First-principles data

RhAl$_6$Ge$_2$ (10$\bar{1}$0) [P$\bar{6}$2m, hexagonal], film thickness 17.5 Å; MS-B86bl; E$_{vac}$ − E$_F$ 3.73 eV
Ni$_8$N (111) [Fm$\bar{3}$m, cubic], film thickness 4.1 Å; optPBE-vdW; E$_{vac}$ − E$_F$ 5.31 eV
ScTa$_4$Fe$_5$ (110) [P4/mmm, tetragonal], film thickness 4.3 Å; HISS (remark: doubtful); E$_{vac}$ − E$_F$ 4.39 eV
Pd$_3$In (311) [Pm$\bar{3}$m, cubic], film thickness 6.0 Å; vdW-DF-C09; E$_{vac}$ − E$_F$ 4.53 eV